First-principles data

formula  symmetry  theory  remark  ω_max(Γ) [cm^-1]
full-Heusler HfNi₂Sn  -  PET-OMAD-S (machine-learned potential)  without LO-TO splitting  173
pyrite-type NiAs₂  Pa3̄, cubic  PBEsol  without LO-TO splitting  281